We ran LDA on Fe2Co3Ni3 in P-4m2 (biaxial ε∥ = +1%, (001) plane) and found that its DOS spin polarization near EF is -30.51 %, its highest spin magnetic moment among all atomic sites is 2.578 Bohr magnetons, its strain-induced change in total energy is 1.599 meV atom⁻¹ and its average in-plane stress (tensile positive) is 2.773 GPa. When Ce2BiO2 in I4/mmm is calculated with SCAN, the DOS spin polarization near EF is 73.54 % and the highest spin magnetic moment among all atomic sites is 0.695 Bohr magnetons. We ran GGA-PBEsol on CoAg2Al in P3m1 (at 5 GPa) (remark: doubtful) and found that its DOS spin polarization near EF is -32.82 % and its highest spin magnetic moment among all atomic sites is 0.998 Bohr magnetons. We ran GGA-PBE on Sr2TiRuO6 in P4/mmm (at 4 GPa) (remark: doubtful) and found that its DOS spin polarization near EF is 21.38 % and its highest spin magnetic moment among all atomic sites is 0.363 Bohr magnetons.